Simulation summary

r²SCAN run on CaNi3P2 in C2/m finished: average Bader volume of Ca = 11.7 Å^3, average Bader volume of Ni = 11.8 Å^3, average Bader volume of P = 16.6 Å^3
r²SCAN run on K₃LaGe₂O₇ in #194 finished: distance to the convex hull = 8 meV atom⁻¹, cohesive energy = 4.92 eV atom⁻¹, volumetric mass density = 3.50 g/cm^3
r²SCAN run on Ca₃Au₈Al₃ in #12 finished: calculated band gap with SOC = 0.00 eV
r²SCAN+U+rVV10 shifted to the HSE06 gap run on Tl₂CuCoO₄ in #70 finished: refractive index extrapolated to infinite wavelength = 2.29, electronic dielectric constant = 5.25, real refractive index (589 nm) = 2.59, birefringence in the long-wavelength limit = 0.357, 589 nm birefringence = 0.858, direct optical absorption onset E_onset at 1 μm⁻¹ = 1.74 eV
HSE06 run on Ba2Mg2SnSi in P4mm finished: calculated band gap = 0.0 eV
r²SCAN run on Sr₂Rh₄CuSn₃ in #115 finished: E_form = -0.6 eV atom⁻¹
r²SCAN+rVV10 run on BaRhPtBi₂ in #11 finished: Ba 5p orbital occupancy per atom = 6.0, centre of gravity of the occupied Ba 5p states with respect to the Fermi energy = -13.71 eV, Rh 4d orbital occupancy per atom = 8.6, centre of gravity of the occupied Rh 4d states with respect to the Fermi energy = -2.07 eV, Pt 5d orbital occupancy per atom = 9.2, centre of gravity of the occupied Pt 5d states with respect to the Fermi energy = -3.25 eV
HSE06 run on MgCoCr₄O₈ in #119 finished: largest sphere-integrated Co moment magnitude = 2.51 μB, largest sphere-integrated Cr moment magnitude = 2.47 μB
r²SCAN shifted to the HSE06 gap run on Ca2Sb2O6(O2) in P-1 finished: refractive index n at 36° from [010] (λ = 589 nm) = 1.73, refractive index at 589 nm in a direction 47° from the a axis = 1.79, refractive index at 33° from [001] at a wavelength of 589 nm = 1.85
r²SCAN run on Fr₂MnTe₂ in #72 finished: mean-field ordering temperature = 358 K, Curie–Weiss θ = -375 K
r²SCAN+U run on KNiInF₆ in #163 finished: nearest-neighbour Ni–F distance = 2.02 Å, nearest-neighbour In–F distance = 2.09 Å, nearest-neighbour K–F distance = 2.66 Å
HSE06 run on C13H14N4O3S in P-1 finished: calculated min. direct gap = 4.16 eV, calculated band gap with SOC = 4.14 eV
HSE06 run on InU₃O₁₀ in #2 finished: largest sphere-integrated U moment magnitude = 0.85 μB
r²SCAN run on Ba₂Zn₃ in #71 finished: 450 nm reflectance = 43 %, 550 nm reflectance = 57 %, 633 nm reflectance = 61 %, 650 nm reflectance = 61 %
r²SCAN run on MgZnF₄ in #30 finished: hole effective mass along the c axis = 1.3 mₑ, hole effective mass along b = 3.8 mₑ
r²SCAN run on CaYAgIn in F-43m finished: imaginary part of the interband dielectric function at 0.5 eV = 52, imaginary part of the interband dielectric function at 0.75 eV = 28, imaginary part of the interband dielectric function at 1 eV = 21, imaginary part of the interband dielectric function at 1.25 eV = 11, imaginary part of the interband dielectric function at 1.5 eV = 7.4, imaginary part of the interband dielectric function at 2 eV = 13
r²SCAN run on ScCm₂TaO₇ in #74 finished: Bader partial charge averaged over Sc sites = 2.13 e, average QTAIM charge on Cm = 2.15 e, Bader partial charge averaged over Ta sites = 3.05 e, Bader partial charge averaged over O sites = -1.35 e
r²SCAN run on SrRhPdAs₂ in #119 finished: ω_p = 3.95 eV, Fermi velocity v_F (rms) = 4.22 ×10⁵ m/s, ρ_0 × λ = 14.9 ×10⁻¹⁶ Ω m², minimum plasma frequency = 3.75 eV, highest plasma frequency ω_p in any direction = 4.33 eV, product of bulk resistivity and mean free path (ρ_0λ) along the optimal axis = 14.3 ×10⁻¹⁶ Ω m²
HSE06 run on Cs₂IrBr₂F₄ in #139 finished: largest sphere-integrated Ir moment magnitude = 0.55 μB
r²SCAN+U run on RbNaPuCl₆ in #163 finished: spin splitting between the valence band edges = 0.44 eV, opposite-spin conduction band edge above the CBM = 1.06 eV
r²SCAN run on Hf₆Co₂N in #14 finished: DOS at E_F with SOC = 0.78 per eV per atom, SOC-corrected cohesive energy = 6.17 eV atom⁻¹
r²SCAN run on Ni₆InAs in #123 finished: electric field gradient (EFG) V_zz at indium nuclei = 1.61 ×10²¹ V/m², In quadrupolar asymmetry parameter η_Q = 0.00, magnitude of the In quadrupole coupling constant = 30.1 MHz, max. NQR freq. (In) = 5.02 MHz, electric field gradient (EFG) V_zz at arsenic nuclei = -1.58 ×10²¹ V/m², As quadrupolar asymmetry parameter η_Q = 0.00
r²SCAN+SOC run on Rb₂HAsO₄·2H₂O in #14 finished: spin splitting ΔE_VB = 0.00 meV, valence-band spin-splitting coefficient α = 0.00 eV Å, spin splitting Δ_CB = 0.00 meV, spin-splitting strength α in the conduction band = 0.00 eV Å
r²SCAN shifted to the HSE06 gap run on Hg₅O₄Br₂ in #72 finished: refractive index at 589 nm for light polarized along a = 2.56, refractive index along the b axis at 589 nm = 2.62, real part of the refractive index for E ∥ c at 589 nm = 2.60
r²SCAN run on MnAl₂ in #141 finished: bulk modulus B = 96 GPa
r²SCAN run on W₅CrIr₆ in #71 finished: W 5d orbital occupancy per atom = 4.9, centre of gravity of the occupied W 5d states with respect to the Fermi energy = -3.34 eV, Cr 3d orbital occupancy per atom = 5.0, centre of gravity of the occupied Cr 3d states with respect to the Fermi energy = -2.16 eV, Ir 5d orbital occupancy per atom = 7.8, centre of gravity of the occupied Ir 5d states with respect to the Fermi energy = -3.72 eV
r²SCAN+rVV10 run on C₄H₁₆Cl₄N₂O₂Pd in #14 finished: Bader partial charge averaged over N sites = -1.12 e, Bader partial charge averaged over H sites = 0.32 e, Bader partial charge averaged over Pd sites = 0.65 e, Bader partial charge averaged over C sites = 0.28 e, Bader partial charge averaged over O sites = -1.22 e, Bader partial charge averaged over Cl sites = -0.56 e
r²SCAN+rVV10 run on TbHoCl₃ in #12 finished: electron effective mass along the b axis = 0.87 mₑ, conduction-band effective mass at 6° from the c axis = 1.4 mₑ, m_n* at 6° to the bc-plane normal = 6.5 mₑ
r²SCAN run on La4ON3 in Pm-3m finished: bulk modulus B = 134 GPa
r²SCAN run on SrPdAgGe₂ in #119 finished: E_form = -0.5 eV atom⁻¹
r²SCAN+rVV10 run on Ba(PF₆)₂ in #1 finished: shear modulus = 9.0 GPa, Young's modulus (Y) = 23.6 GPa, Poisson's coefficient ν = 0.31, volumetric mass density = 3.58 g/cm^3, B = 20.0 GPa, universal elastic anisotropy (A_U) = 0.79
r²SCAN+rVV10 shifted to the HSE06 gap run on Li₂S₂O₆·2H₂O in #62 finished: direct optical absorption onset E_onset at 1 μm⁻¹ = 7.41 eV, calculated absorption edge offset above E_g = 0.01 eV, direct optical absorption onset E_onset at 10 μm⁻¹ = 7.42 eV, direct-transition absorption coefficient α(589 nm) = 0.00 per μm, limiting efficiency of a 0.5-micrometre-thick solar cell based on the direct absorption spectrum = 0.0 %